{"compound": "tetragonal Fe2Co6NiSi3", "space_group": "I4/mmm", "method": "DFT-r2SCAN", "remark": "doubtful: it includes the strain energy of another functional's geometry", "E_form [eV atom⁻¹]": -0.4}
{"compound": "hexagonal Y2AlP3", "space_group": "P-6m2", "method": "WC", "remark": "doubtful: it includes the strain energy of another functional's geometry", "E_form [eV atom⁻¹]": -1.0}
{"compound": "TaNb3C4", "space_group": "R-3m", "method": "r²SCAN+SOC", "remark": "doubtful: it includes the strain energy of another functional's geometry", "E_form [eV atom⁻¹]": -0.7}
{"compound": "monoclinic Ga7BAs8", "space_group": "Pm", "method": "DFT-r2SCAN", "E_form [eV atom⁻¹]": -0.4}
{"compound": "monoclinic TaNbO5", "space_group": "P2/m", "method": "DFT-r2SCAN", "E_form [eV atom⁻¹]": -3.0}
{"compound": "HfZr2SiO8", "space_group": "C222", "method": "DFT-r2SCAN", "E_form [eV atom⁻¹]": -3.5}
{"compound": "TaMoCo2", "space_group": "Cmmm", "method": "DFT-PBEsol", "E_form [eV atom⁻¹]": -0.1}
{"compound": "MnBiTe3", "space_group": "C2/m", "method": "SevenNet-0 (machine-learned potential)", "remark": "doubtful: it includes the strain energy of another functional's geometry", "E_form [eV atom⁻¹]": -0.1}
{"compound": "ReAg2Cl6", "space_group": "R-3", "method": "DFT-PBEsol", "remark": "not the ground state; doubtful: it includes the strain energy of another functional's geometry", "E_form [eV atom⁻¹]": -0.6}
{"compound": "monoclinic HfTi2SiO8", "space_group": "P2/m", "method": "PW91", "remark": "doubtful: it includes the strain energy of another functional's geometry", "E_form [eV atom⁻¹]": -3.0}
{"compound": "trigonal Al2NP", "space_group": "P3m1", "method": "PW91", "remark": "doubtful: it includes the strain energy of another functional's geometry", "E_form [eV atom⁻¹]": -0.8}
{"compound": "ζ′-Au5Sn", "experimental value": "formation enthalpy -34.8 kJ/mol (ζ′, hcp)", "method": "DFT-PBEsol", "remark": "doubtful: it includes the strain energy of another functional's geometry", "E_form [eV atom⁻¹]": -0.1}
{"compound": "cubic SmFe4P12", "space_group": "Im-3", "method": "DFT-PBE", "E_form [eV atom⁻¹]": -0.6}
{"compound": "hexagonal ThAu2", "space_group": "P6/mmm", "method": "DFT-r2SCAN", "E_form [eV atom⁻¹]": -0.8}
{"compound": "orthorhombic Pb3HfTi2O9", "space_group": "Cmmm", "method": "LAK", "remark": "doubtful: it includes the strain energy of another functional's geometry", "E_form [eV atom⁻¹]": -2.7}
{"compound": "SiC3O8", "space_group": "P3m1", "method": "revPBE", "remark": "doubtful: it includes the strain energy of another functional's geometry", "E_form [eV atom⁻¹]": -1.0}